Computed values

- the first intermediate in the aqueous cleavage of the Si-C bond of Si(OSiH3)2(OH)-CH3 (a cluster model of a low-k organosilicate) by acid hydrolysis with H3O⁺, 3 further explicit waters, etchant at 1 mol/L, dissociative path; at this point: with the bond broken and nothing in its place: ωB97M-V/SMD//B3LYP-D4 Wiberg index of the scissile Si–C bond to the leaving group 0.04, charge of the central Si in Knizia's intrinsic atomic orbital scheme 1.95 e, leaving-carbon IAO charge -0.68 e
- the first intermediate in the aqueous cleavage of the Si-C bond of Si(NH2)3-CH2SiH3 (a cluster model of SiCN) by acid hydrolysis with H3O⁺, 3 further explicit waters, etchant at 1 mol/L, associative path; at this point: adduct: ωB97M-V/SMD//B3LYP-D4 Wiberg index of the scissile Si–C bond to the leaving group 0.77, charge of the central Si in Knizia's intrinsic atomic orbital scheme 1.68 e, leaving-carbon IAO charge -1.11 e, Wiberg bond index of the newly formed Si–O bond 0.74
- intermediate in the aqueous cleavage of the Si-C bond of Si(OH)3-CH2NH2 (a cluster model of a low-k film, as made or after a plasma) by acid hydrolysis with H3O⁺, 3 further explicit waters, etchant at 1 mol/L, associative path; at this point: adduct: ωB97M-V/SMD//B3LYP-D4 Wiberg index of the scissile Si–C bond to the leaving group 0.72, charge of the central Si in Knizia's intrinsic atomic orbital scheme 1.79 e, leaving-carbon IAO charge -0.57 e
- fourth transition state in the aqueous cleavage of the Si-C bond of Si(OH)F2-CH3 (a cluster model of a low-k organosilicate) by HF2⁻, 3 further explicit waters, etchant at 1 mol/L, associative path; at this point: Si-C breaks and H transfer: ωB97M-V/SMD//B3LYP-D4 Wiberg index of the scissile Si–C bond to the leaving group 0.37, charge of the central Si in Knizia's intrinsic atomic orbital scheme 1.97 e, leaving-carbon IAO charge -0.91 e
- transition state in the aqueous cleavage of the Si-C bond of Si(OSiH3)3-CH3 (a cluster model of a low-k organosilicate) by HF, 3 further explicit waters, etchant at 1 mol/L, direct path with no adduct; at this point: Si-F forms, Si-C breaks and 4 H transfers: ωB97M-V/SMD//B3LYP-D4 Wiberg index of the scissile Si–C bond to the leaving group 0.46, charge of the central Si in Knizia's intrinsic atomic orbital scheme 1.85 e, leaving-carbon IAO charge -0.87 e, forming-bond Si–F Wiberg index 0.46
- first transition state in the aqueous cleavage of the Si-C bond of SiF-CH2 at a corner of the cage Si4(CH2)6, whose other corners bear H (a cluster model of SiC) by HF, 3 further explicit waters, etchant at 1 mol/L, associative path; at this point: Si-F forms and 2 H transfers: ωB97M-V/SMD//B3LYP-D4 (remark: a structure keeps a stray imaginary mode) Wiberg index of the scissile Si–C bond to the leaving group 0.68, charge of the central Si in Knizia's intrinsic atomic orbital scheme 1.63 e, leaving-carbon IAO charge -1.10 e, forming-bond Si–F Wiberg index 0.42
- second transition state in the aqueous cleavage of the Si-C bond of SiF3-CH3 (a cluster model of a low-k organosilicate) by F⁻, 3 further explicit waters, etchant at 1 mol/L, associative path; at this point: Si-C breaks and H transfer: ωB97M-V/SMD//B3LYP-D4 Wiberg index of the scissile Si–C bond to the leaving group 0.36, charge of the central Si in Knizia's intrinsic atomic orbital scheme 1.97 e, leaving-carbon IAO charge -0.91 e
- first transition state in the aqueous cleavage of the Si-C bond of Si(OH)3-CH2SiH3 (a cluster model of SiC or SiCO) by acid hydrolysis with H3O⁺, 3 further explicit waters, etchant at 1 mol/L, dissociative path; at this point: H transfer: ωB97M-V/SMD//B3LYP-D4 Wiberg index of the scissile Si–C bond to the leaving group 0.54, charge of the central Si in Knizia's intrinsic atomic orbital scheme 1.91 e, leaving-carbon IAO charge -1.14 e
- first transition state in the aqueous cleavage of the Si-C bond of SiF3-CH3 (a cluster model of a low-k organosilicate) by acid hydrolysis with H3O⁺, 3 further explicit waters, etchant at 1 mol/L, associative path; at this point: Si-O forms and H transfer: ωB97M-V/SMD//B3LYP-D4 Wiberg index of the scissile Si–C bond to the leaving group 0.79, charge of the central Si in Knizia's intrinsic atomic orbital scheme 1.95 e, leaving-carbon IAO charge -0.95 e, forming-bond Si–O Wiberg index 0.45
- first transition state in the aqueous cleavage of the Si-C bond of Si(OH)3-CH2SiH3 (a cluster model of SiC or SiCO) by OH⁻, 1 further explicit water, etchant at 1 mol/L, associative path; at this point: Si-O forms and H transfer: ωB97M-V/SMD//B3LYP-D4 Wiberg index of the scissile Si–C bond to the leaving group 0.74, charge of the central Si in Knizia's intrinsic atomic orbital scheme 1.79 e, leaving-carbon IAO charge -1.12 e, forming-bond Si–O Wiberg index 0.22
- the first transition state in the aqueous cleavage of the Si-C bond of Si(OH)3-CH(SiH3)2 (a cluster model of SiC or SiCO) by water, 3 further explicit waters, in pure water, associative path; at this point: Si-O forms and 2 H transfers: ωB97M-V/SMD//B3LYP-D4 Wiberg index of the scissile Si–C bond to the leaving group 0.68, charge of the central Si in Knizia's intrinsic atomic orbital scheme 1.78 e, leaving-carbon IAO charge -1.29 e, forming-bond Si–O Wiberg index 0.49
- the second transition state in the aqueous oxidation of the Si-C bond of Si(OH)3-CH2SiH3 (a cluster model of SiC or SiCO) by H2SO5, 3 further explicit waters, etchant at 1 mol/L, its parts already together, multistep oxidation; at this point: C-O forms, Si-C breaks, O-O breaks and H transfer: ωB97M-V/SMD//B3LYP-D4 (remark: probably too high, as this functional overestimates saddles with a long O-O bond) Wiberg index of the scissile Si–C bond to the leaving group 0.51, charge of the central Si in Knizia's intrinsic atomic orbital scheme 1.82 e, leaving-carbon IAO charge -0.99 e
- second transition state in the aqueous cleavage of the Si-C bond of Si(OH)2F-CH3 (a cluster model of a low-k organosilicate) by HF, 3 further explicit waters, etchant at 1 mol/L, associative path; at this point: Si-C breaks and 2 H transfers: ωB97M-V/SMD//B3LYP-D4 Wiberg index of the scissile Si–C bond to the leaving group 0.44, charge of the central Si in Knizia's intrinsic atomic orbital scheme 1.92 e, leaving-carbon IAO charge -0.89 e
- second transition state in the aqueous cleavage of the Si-C bond of SiF3-CH3 (a cluster model of a low-k organosilicate) by HF, 1 further explicit water, etchant at 1 mol/L, associative path; at this point: Si-O forms, Si-C breaks and H transfer: ωB97M-V/SMD//B3LYP-D4 Wiberg index of the scissile Si–C bond to the leaving group 0.48, charge of the central Si in Knizia's intrinsic atomic orbital scheme 2.03 e, leaving-carbon IAO charge -0.90 e
- intermediate in the aqueous oxidation of the Si-C bond of SiF3-CH3 (a cluster model of a low-k organosilicate) by peracetic acid, 3 further explicit waters, etchant at 1 mol/L, multistep oxidation; at this point: adduct: ωB97M-V/SMD//B3LYP-D4 Wiberg index of the scissile Si–C bond to the leaving group 0.74, charge of the central Si in Knizia's intrinsic atomic orbital scheme 1.84 e, leaving-carbon IAO charge -0.92 e
- the second transition state in the aqueous cleavage of the Si-C bond of Si(OH)3-CH3 (a cluster model of a low-k organosilicate) by OH⁻ with N(CH3)4⁺, 3 further explicit waters, etchant at 1 mol/L, its parts already together, associative path; at this point: Si-C breaks and H transfer: ωB97M-V/SMD//B3LYP-D4 Wiberg index of the scissile Si–C bond to the leaving group 0.18, charge of the central Si in Knizia's intrinsic atomic orbital scheme 1.88 e, leaving-carbon IAO charge -1.08 e
- intermediate in the aqueous cleavage of the Si-C bond of Si(OSiH3)2(OH)-CH3 (a cluster model of a low-k organosilicate) by HF2⁻, 3 further explicit waters, etchant at 1 mol/L, associative path; at this point: adduct: ωB97M-V/SMD//B3LYP-D4 Wiberg index of the scissile Si–C bond to the leaving group 0.79, charge of the central Si in Knizia's intrinsic atomic orbital scheme 1.82 e, leaving-carbon IAO charge -0.92 e, Wiberg bond index of the newly formed Si–F bond 0.50
- second transition state in the aqueous oxidation of the Si-C bond of Si(OH)3-CH3 (a cluster model of a low-k organosilicate) by H2O2, 3 further explicit waters, etchant at 1 mol/L, multistep oxidation; at this point: C-O forms, Si-C breaks and O-O breaks: ωB97M-V/SMD//B3LYP-D4 (remark: probably too high, as this functional overestimates saddles with a long O-O bond) Wiberg index of the scissile Si–C bond to the leaving group 0.55, charge of the central Si in Knizia's intrinsic atomic orbital scheme 1.83 e, leaving-carbon IAO charge -0.81 e
- Si(OSiH₃)(OH)₂-CH₃ in an aqueous medium, bond at the dash intact, prior to any attack: ωB97M-V/SMD//B3LYP-D4 Wiberg index of the scissile Si–C bond to the leaving group 0.80, charge of the central Si in Knizia's intrinsic atomic orbital scheme 1.86 e, leaving-carbon IAO charge -0.94 e, highest occupied MO energy -10.980 eV, lowest unoccupied MO energy (orbital may be spatially diffuse) 0.730 eV
- second transition state in the aqueous cleavage of the Si-C bond of SiF-CH2 at a corner of the cage Si4(CH2)6, whose other corners bear H (a cluster model of SiC) by HF, 3 further explicit waters, etchant at 1 mol/L, associative path; at this point: Si-C breaks and 2 H transfers: ωB97M-V/SMD//B3LYP-D4 Wiberg index of the scissile Si–C bond to the leaving group 0.28, charge of the central Si in Knizia's intrinsic atomic orbital scheme 1.72 e, leaving-carbon IAO charge -1.16 e
- second transition state in the aqueous cleavage of the Si-C bond of Si(OH)3-C≡CH (a cluster model of a low-k film, as made or after a plasma) by OH⁻, 3 further explicit waters, etchant at 1 mol/L, associative path; at this point: Si-C breaks and H transfer: ωB97M-V/SMD//B3LYP-D4 Wiberg index of the scissile Si–C bond to the leaving group 0.25, charge of the central Si in Knizia's intrinsic atomic orbital scheme 1.87 e, leaving-carbon IAO charge -0.55 e
- the intermediate in the aqueous cleavage of the Si-C bond of Si(OH)F2-CH2SiH3 (a cluster model of SiC or SiCO) by F⁻, 3 further explicit waters, etchant at 1 mol/L, associative path; at this point: adduct: ωB97M-V/SMD//B3LYP-D4 Wiberg index of the scissile Si–C bond to the leaving group 0.74, charge of the central Si in Knizia's intrinsic atomic orbital scheme 1.91 e, leaving-carbon IAO charge -1.13 e
- second intermediate in the aqueous cleavage of the Si-C bond of SiF3-CH3 (a cluster model of a low-k organosilicate) by NH2O⁻, 3 further explicit waters, etchant at 1 mol/L, associative path; at this point: adduct: ωB97M-V/SMD//B3LYP-D4 Wiberg index of the scissile Si–C bond to the leaving group 0.71, charge of the central Si in Knizia's intrinsic atomic orbital scheme 1.82 e, leaving-carbon IAO charge -0.91 e
- third transition state in the aqueous cleavage of the Si-C bond of Si(OH)F2-CH2SiH3 (a cluster model of SiC or SiCO) by HF2⁻, 3 further explicit waters, etchant at 1 mol/L, associative path; at this point: Si-F forms: ωB97M-V/SMD//B3LYP-D4 Wiberg index of the scissile Si–C bond to the leaving group 0.78, charge of the central Si in Knizia's intrinsic atomic orbital scheme 1.90 e, leaving-carbon IAO charge -1.10 e, forming-bond Si–F Wiberg index 0.12
- the second transition state in the aqueous cleavage of the Si-C bond of Si(OH)3-CH2SiH3 (a cluster model of SiC or SiCO) by F⁻, 6 further explicit waters, etchant at 1 mol/L, associative path; at this point: Si-C breaks and H transfer: ωB97M-V/SMD//B3LYP-D4 Wiberg index of the scissile Si–C bond to the leaving group 0.15, charge of the central Si in Knizia's intrinsic atomic orbital scheme 1.95 e, leaving-carbon IAO charge -1.22 e
- Si(NH₂)₃-CH₂SiH₃ in an aqueous medium, bond at the dash intact, prior to any attack: ωB97M-V/SMD//B3LYP-D4 Wiberg index of the scissile Si–C bond to the leaving group 0.75, charge of the central Si in Knizia's intrinsic atomic orbital scheme 1.68 e, leaving-carbon IAO charge -1.12 e, highest occupied MO energy -9.201 eV, lowest unoccupied MO energy (orbital may be spatially diffuse) 0.917 eV
- the intermediate in the aqueous cleavage of the Si-C bond of SiF3-CH3 (a cluster model of a low-k organosilicate) by F⁻, 3 further explicit waters, etchant at 1 mol/L, associative path; at this point: adduct: ωB97M-V/SMD//B3LYP-D4 Wiberg index of the scissile Si–C bond to the leaving group 0.73, charge of the central Si in Knizia's intrinsic atomic orbital scheme 1.90 e, leaving-carbon IAO charge -0.93 e, Wiberg bond index of the newly formed Si–O bond 0.32
- first transition state in the aqueous cleavage of the Si-C bond of Si(OH)2-CH2 in the ring Si(OH)2CH2(SiH2CH2)2 (a cluster model of SiC or SiCO) by F⁻, 3 further explicit waters, etchant at 1 mol/L, associative path; at this point: Si-F forms: ωB97M-V/SMD//B3LYP-D4 Wiberg index of the scissile Si–C bond to the leaving group 0.79, charge of the central Si in Knizia's intrinsic atomic orbital scheme 1.70 e, leaving-carbon IAO charge -1.11 e, forming-bond Si–F Wiberg index 0.17
- first transition state in the aqueous cleavage of the Si-C bond of Si(CH2SiH3)2F-CH2SiH3 (a cluster model of SiC or SiCO) by F⁻, 3 further explicit waters, etchant at 1 mol/L, associative path; at this point: Si-F forms: ωB97M-V/SMD//B3LYP-D4 Wiberg index of the scissile Si–C bond to the leaving group 0.82, charge of the central Si in Knizia's intrinsic atomic orbital scheme 1.59 e, leaving-carbon IAO charge -1.08 e, forming-bond Si–F Wiberg index 0.15
- second transition state in the aqueous cleavage of the Si-C bond of SiF3-CH3 (a cluster model of a low-k organosilicate) by OH⁻, no further explicit waters, etchant at 1 mol/L, associative path; at this point: Si-C breaks and H transfer: ωB97M-V/SMD//B3LYP-D4 Wiberg index of the scissile Si–C bond to the leaving group 0.26, charge of the central Si in Knizia's intrinsic atomic orbital scheme 2.01 e, leaving-carbon IAO charge -0.94 e
- second transition state in the aqueous cleavage of the Si-C bond of Si(OH)F2-CH2SiH3 (a cluster model of SiC or SiCO) by HF2⁻, 3 further explicit waters, etchant at 1 mol/L, associative path; at this point: Si-O breaks and H transfer: ωB97M-V/SMD//B3LYP-D4 Wiberg index of the scissile Si–C bond to the leaving group 0.78, charge of the central Si in Knizia's intrinsic atomic orbital scheme 1.89 e, leaving-carbon IAO charge -1.10 e
- second intermediate in the aqueous cleavage of the Si-C bond of Si(NH2)3-CH2SiH3 (a cluster model of SiCN) by acid hydrolysis with H3O⁺, 3 further explicit waters, etchant at 1 mol/L, associative path; at this point: adduct: ωB97M-V/SMD//B3LYP-D4 Wiberg index of the scissile Si–C bond to the leaving group 0.72, charge of the central Si in Knizia's intrinsic atomic orbital scheme 1.67 e, leaving-carbon IAO charge -1.08 e